Calculations on a slab model of the (010) surface of OZr2 (thickness ≈ 8 Å, Ti substituted for the outermost Zr) with DFT-r2SCAN yield an electronic DOS in a window of about ±0.2 eV centered on the Fermi energy of 0.407 states/eV per atom, a spin polarization near EF of 30.61 % and a maximum local spin moment of 0.988 Bohr magnetons.

With r2SCAN+SOC, we obtain for the (001) surface of CaLa4N4 (I4/m) (5.3 Å film) an electronic DOS in a window of about ±0.2 eV centered on the Fermi energy of 0.403 states/eV per atom.

Calculations on a (10-10)-oriented surface of Ag2In4LaPd (R-3m, rhombohedral) (d_slab = 5.4 Å) with DFT-r2SCAN yield an electronic DOS in a window of about ±0.2 eV centered on the Fermi energy of 0.515 states/eV per atom.

With DFT-HSE06, we obtain for a (100)-oriented surface of In4Ir3Rh (I4/mmm, tetragonal) (d_slab = 9.1 Å) an electronic DOS in a window of about ±0.2 eV centered on the Fermi energy of 0.336 states/eV per atom.

Calculations on delafossite CuO2Sm with DFT-PBEsol yield an electronic DOS in a window of about ±0.2 eV centered on the Fermi energy of 1.393 states/eV per atom, an average Fermi velocity of 0.644 10⁵ m/s, a spin polarization near EF of 100 % and a maximum local spin moment of 5.058 Bohr magnetons.

With DFT-PBEsol, we obtain for a (110)-oriented surface of Au4Ca5Ge (P4/mmm, tetragonal) (d_slab = 7.5 Å) an electronic DOS in a window of about ±0.2 eV centered on the Fermi energy of 0.517 states/eV per atom.

Calculations on a slab model of the (10-10) surface of Ga3Pt2Sc3 (about 12 Å thick, orientation given in the ordered crystal's axes, with iridium in place of the outermost platinum) with DFT-HSE06 yield an electronic DOS in a window of about ±0.2 eV centered on the Fermi energy of 0.431 states/eV per atom.

With DFT-r2SCAN, we obtain for TbAl2Ge2 (P-3m1) an electronic DOS in a window of about ±0.2 eV centered on the Fermi energy of 1.147 states/eV per atom, a spin polarization near EF of -79.73 % and a maximum local spin moment of 5.665 Bohr magnetons.